The (11-20) surface plane of rhombohedral RhPt3 in R-3m, rhombohedral (4.1 Å film) was studied in HSE06 hybrid DFT, where its average DOS within approximately ±0.2 eV of the Fermi level equals 1.168 states/eV per atom.
Within GGA-PBEsol, the (001) surface plane of orthorhombic MoCo5Pt6 in Immm, orthorhombic (11.3 Å film) is found to have an average DOS within approximately ±0.2 eV of the Fermi level of 1.256 states/eV per atom, a spin polarization near the Fermi level of -57.85 % and a maximum atom-resolved spin moment of 1.881 μ_B.
The (100) surface of Cu8Al3 in C2/m (4.0 Å film) was studied in r²SCAN+D3(BJ) (remark: doubtful), where its average DOS within approximately ±0.2 eV of the Fermi level equals 0.404 states/eV per atom.
Within HSE03, the (010) surface plane of orthorhombic Ag2H2F5 in Immm, orthorhombic (9.6 Å film) is found to have an average DOS within approximately ±0.2 eV of the Fermi level of 0.340 states/eV per atom.
Within r2SCAN meta-GGA, the (10-10) surface plane of hexagonal MgYAl in P63/mmc, hexagonal (13.1 Å film) is found to have an average DOS within approximately ±0.2 eV of the Fermi level of 0.767 states/eV per atom.
Within GGA-PBEsol, monoclinic SnSbTe3 in P21/m, monoclinic is found to have an average DOS within approximately ±0.2 eV of the Fermi level of 0.473 states/eV per atom.
Within GGA-PBEsol, a (11-20) film of CoCu2Al (about 8 Å thick, with In for the outermost Al) is found to have an average DOS within approximately ±0.2 eV of the Fermi level of 0.772 states/eV per atom, a spin polarization near the Fermi level of -40.48 % and a maximum atom-resolved spin moment of 1.534 μ_B.
The (110) surface plane of tetragonal Sc5CoGa4 in P4/mmm, tetragonal (6.8 Å film) was studied in r2SCAN meta-GGA, where its average DOS within approximately ±0.2 eV of the Fermi level equals 0.691 states/eV per atom, its spin polarization near the Fermi level equals 3.44 % and its maximum atom-resolved spin moment equals 1.565 μ_B.